Calculated properties

We ran DFT-r2SCAN on interstitial Zn diffusion in orthorhombic titanium silicide (TiSi2) (space group Cmcm, No. 63) (a < c < b) and found that its Bader charge of Zn in the lowest-energy configuration is -0.75 e, its Zn magnetic moment in the lowest-energy configuration is 0 μ_B, its ΔV_rel (ground state) is 20.4 Å³, its shortest Zn-Si distance in the lowest-energy state is 2.19 Å and its shortest Zn-Ti distance in the lowest-energy state is 2.76 Å.

When vacancy-assisted Zn migration in hexagonal titanium aluminum nitride (Ti2AlN) (space group P63/mmc, No. 194) (Al-site substitutional–vacancy pair, vacancy also on the Al site) is calculated with DFT-r2SCAN, the Bader charge of Zn in the lowest-energy configuration is -1.10 e, the Zn magnetic moment in the lowest-energy configuration is 0.01 μ_B, the ΔV_rel (ground state) is -0.3 Å³, the shortest Zn-Ti distance in the lowest-energy state is 2.82 Å and the shortest Zn-Al distance in the lowest-energy state is 2.92 Å.

We ran r2SCAN on r2SCAN+rVV10 geometries on a surface Zn atom (bonded to 3 O, and to N of the adsorbate; 1.2 Å below the adsorbate-free surface's top heavy atom) beside the adsorbed product of the step O-SnMe(NMe2)2* + H2O → O-SnMe(NMe2)(OH)* + HNMe2 (earlier: SnMe(NMe2)3 binds at O-H and loses NMe2 as HNMe2) on hydroxylated (0001) surface of wurtzite ZnO with 5.6 bridging OH groups per nm² (surface coverage 0.92 nm⁻²) (remark: the slab has an unscreened polarization field; the product may have lower forms) and found that its ground-state q_Bader(Zn) is 1.24 e and its Bader charge on core-ionised Zn, counting the hole's positive charge is 1.82 e.

When Zn-site Sn (Sn_Zn) in cubic ZnS (charge +2, atom: Zn with 4 S at 2.30 to 2.44 Å, 3.9 Å from the defect) is calculated with DFT-r2SCAN, the Zn Bader charge q (ground state) is 0.94 e and the shift in the QTAIM atomic charge of Zn from its value in the defect-free crystal is 0.00 e.

When one Zn atom on free-standing monolayer 1H-WSe2 with a vacancy of one W and all its six Se neighbours (where it lands) is calculated with r2SCAN+rVV10, the Bader charge on the Zn atom is 0.10 e, the μ_Zn (Hirshfeld) is 0.03 μ_B, the spin moment of the whole cell (N↑ − N↓) is 2 μ_B and the shortest Zn–W distance d_min is 3.03 Å.

We ran r2SCAN on r2SCAN+rVV10 geometries on a Zn atom (in C2H5Zn; bonded to C, and to 2 O of the surface) of the adsorbed product of the step O-H* + ZnEt2 → O-ZnEt* + C2H6 on Ge(100)-(2×1), with one OH and one H on each dimer, and every OH on the same side of the row (coverage 0.78 per nm²) (remark: the product may have lower forms) and found that its ground-state q_Bader(Zn) is 1.01 e, its Bader charge on core-ionised Zn, counting the hole's positive charge is 1.57 e and its change in adsorbate Bader electron population from the ground state to the core-hole state (overestimates electron transfer) is 0.24.